At the DFT-r2SCAN level, the (101) surface of Mg2Sc2Ir4B in I4/mmm, tetragonal (4.7-Å-thick slab) shows a DOS near E_F (about ±0.2 eV) of 0.514 states/eV per atom.

At the PBEsol+DMFT level, Fe5Ni in C2/m, monoclinic (remark: not the ground state) shows a largest persistent d-electron local moment in the paramagnet of 0.892 Bohr magnetons, a largest equal-time local magnetic moment of any d shell of 1.997 Bohr magnetons and a quasiparticle mass enhancement of 2.032.

At the DFT-r2SCAN level, MgBePbGeP4 in I-4 shows a bulk modulus of 71 GPa.

According to HSE12s, the (101) surface of Co2CuAl3 in P4/mmm (10.8 Å film) (remark: doubtful: it includes the strain energy of another functional's geometry) has a surface energy per unit area of 2.34 J/m^2.

According to DFT-r2SCAN, the (10-11) surface of Fe3AlGe in R-3m, rhombohedral (12.6-Å-thick slab) (remark: doubtful) has a vacuum work function of 4.49 eV.

According to r²SCAN+SOC, TaV2 in P63/mmc has a DOS near E_F (about ±0.4 eV) of 0.951 states/eV per atom.

According to TPSS, the V_Ba⁰ defect in Ba2CaBiO6 in R-3, rhombohedral (supercell size: 30 atoms, reference: pure elements) (remark: doubtful: it includes the strain energy of another functional's geometry) has a ΔE_f of 9.59 eV.

At the HSE12s+SOC level, a sheet of CoI3 in R-3, rhombohedral (number of layers: 2) shows a CBM depth below vacuum of 4.17 eV.

According to DFT-HSE06, ZnCdHg2Te4 in Cm, monoclinic (remark: doubtful: it includes the strain energy of another functional's geometry) has a formation energy referenced to the P3m1 phases of CdHgTe2 and ZnHgTe2 of -0.737 meV/atom.

At the DFT-HSE06 level, S substituting for O (site 2 of 2) in LuGe2TaO8 in I-4 (1 in 16) shows a theoretical largest gap near E_F of 3.800 eV and a theoretical energy separation between the highest filled and lowest empty states of 3.800 eV.

At the DFT-PBEsol level, the (001) surface of V2MnPd8 in C2/m, monoclinic (11.7-Å-thick slab) (remark: doubtful) shows a surface energy per unit area of 2.25 J/m^2.

According to DFT (LDA), the (010) surface of PbSnSTe in P2_1/m, monoclinic (6.5-Å-thick slab) (remark: doubtful: it includes the strain energy of another functional's geometry) has a surface energy per unit area of 0.46 J/m^2.

At the DFT-PBEsol level, a (11-20) film of ScCu4P2 (~8 Å thick, indexed on the ordered crystal's axes, outermost Cu replaced by Au) shows a vacuum work function of 5.13 eV.

At the DFT-r2SCAN level, the As_N defect in Na5MoNO4 in Cmcm, orthorhombic (1 out of 4) shows an a-axis length of 9.825 Å, a lattice constant b of 5.938 Å, a lattice parameter c of 10.59 Å, an avg. dopant–NN distance of 2.307 Å and an atomic volume change ΔΩ/Ω_0 of 2.964 %.

At the TM level, LaIrAl in P-62m shows a theoretical energy band gap of 0.00 eV.

According to DFT-r2SCAN, MnAu7 in I4/mmm, tetragonal has a DOS near E_F (about ±0.4 eV) of 0.328 states/eV per atom and a largest atomic spin magnetic moment of 4.316 Bohr magnetons.